First-principles data

tantalum disilicide (TaSi2) (P3212), substitutional Al impurity at the Si site, 1 of 18 replaced | r²SCAN | substitution energy E_sub 0.03 eV